First-principles data

With ωB97X-D3(BJ), we obtain for the entrance-channel complex of the gas-phase NiHCl + BH3 → NiH2 + BH2Cl exchange reaction (in the S = 1 spin state) a Mayer bond order of the extra hydrogen–boron bond connecting the two reactant fragments of 0.68, a Hirshfeld partial charge summed over the first reactant's atoms of 0.10 e and a net spin population (α − β) on the first reactant moiety of 1.78.